Computed values

Task: estimate the HSE06 hybrid DFT result for a vacancy on the Zn sublattice (VZn) in Ga1 In1 O4 Zn1 (P2/m, No. 10) (cation-ordered cell, M = 0 μB at charge 0, M = 1 μB at charge -1, metastable structure in charge state 0) (remark: one charge is never the lowest (negative U); may be a broken-symmetry spin state; such values missed their lab check).
Answer: effective phonon frequency ħΩ for charge state 0 in the 0/-1 configuration coordinate diagram 25 meV, Franck–Condon shift dFC in charge state -1, from the geometry of charge state 0 0.97 eV, S (q = -1, from the q = 0 geometry) 28, effective phonon frequency ħΩ for charge state -1 in the 0/-1 configuration coordinate diagram 29 meV and emission linewidth at 0 K for electron capture by the 0 charge state 0.39 eV

Q: What does HSE06 hybrid DFT give for a vanadium atom occupying a Hf lattice site in baddeleyite-type HfO2 (total spin moment of 1 μB in the +2 charge state and 0 μB in the +1 charge state) (remark: the same atoms are lower as another defect; such values missed their lab check)?
A: The effective phonon frequency ħΩ for charge state +2 in the +2/+1 configuration coordinate diagram is 27 meV, the Franck–Condon shift dFC in charge state +1, from the geometry of charge state +2 is 1.28 eV, the S (q = +1, from the q = +2 geometry) is 37, the effective phonon frequency ħΩ for charge state +1 in the +2/+1 configuration coordinate diagram is 30 meV and the emission linewidth at 0 K for electron capture by the +2 charge state is 0.55 eV.

Task: estimate the r2SCAN meta-GGA result for a Sr atom occupying a Ga lattice site (SrGa) in Ga1 N1 (total spin moment of 2 μB in the +1 charge state and 1 μB in the 0 charge state) (remark: one charge would lose its carrier to a band; such values missed their lab check).
Answer: effective phonon frequency ħΩ for charge state +1 in the +1/0 configuration coordinate diagram 15 meV, Franck–Condon shift dFC in charge state 0, from the geometry of charge state +1 0.30 eV, S (q = 0, from the q = +1 geometry) 9.3 and effective phonon frequency ħΩ for charge state 0 in the +1/0 configuration coordinate diagram 21 meV